DFT results

Calculations on tetragonal Ga₃NP₂ [#119] (+0.75% biaxial strain in the (001) plane) with PBEsol (remark: doubtful) yield an ε_⊥ (normal to the (001) plane) of -0.684 %. Calculations on CuAu-ordered Ga₂PAs [#115] (+2.25% biaxial strain in the (001) plane) with PBEsol yield an ε_⊥ (normal to the (001) plane) of -2.097 %. Calculations on tetragonal B₂AsSb [#115] (-1.5% biaxial strain in the (001) plane) with PBEsol yield an ε_⊥ (normal to the (001) plane) of 0.863 %. Calculations on CsBr2F [P4/mmm] (+3% biaxial strain in the (001) plane) with r2SCAN yield an ε_⊥ (normal to the (001) plane) of -0.445 %. Calculations on tetragonal Li₂CN₂ [#139] (+1.5% biaxial strain in the (001) plane) with PBEsol yield an ε_⊥ (normal to the (001) plane) of -0.959 %. With PBEsol, we obtain for tetragonal PtS [#131] (-3% biaxial strain in the (001) plane) an ε_⊥ (normal to the (001) plane) of 2.675 %. Calculations on Ga2AlN3 [I-4m2] (+0.5% biaxial strain in the (001) plane) with PBEsol yield an ε_⊥ (normal to the (001) plane) of -0.578 %. With r2SCAN, we obtain for tetragonal SnSi₅ [#119] (+3% biaxial strain in the (001) plane) an ε_⊥ (normal to the (001) plane) of -2.307 %. With PBEsol, we obtain for beta-Sn [#141] (-2.4% biaxial strain in the (001) plane) an ε_⊥ (normal to the (001) plane) of 1.469 %. Calculations on PbFCl-type LaSF (-1.5% biaxial strain in the (001) plane) with PBEsol yield an ε_⊥ (normal to the (001) plane) of 1.587 %. Calculations on zinc-blende ZnS (-3% biaxial strain in the (001) plane) with PBEsol (remark: doubtful) yield an ε_⊥ (normal to the (001) plane) of 3.609 %. Calculations on rutile GeO2 [P42/mnm] (+1% biaxial strain in the (001) plane) with PBEsol yield an ε_⊥ (normal to the (001) plane) of -0.601 %.